Computed values

Crystal  Space group  System  Method  Mean radial displacement of the defect's first coordination shell (positive outward) [Å]  Maximum host-atom displacement Δr_max [Å]
Be2CaGe2  P4/nmm  neutral Ge-on-Be antisite defect (5-fold site), 30 atoms/cell  PBE  0.168  0.230
AgAsBiI  R3m  neutral Bi-on-I antisite defect, 28 atoms/cell  PBE  -0.138  0.248
N5Sc4Y  I4/m  neutral N vacancy (next to 4 Sc and 2 Y), 40 atoms/cell  PBEsol  0.085  0.129
CuAu-ordered AsGa2Sb  -  neutral Sb vacancy, 32 atoms/cell  PBEsol  -0.512  0.704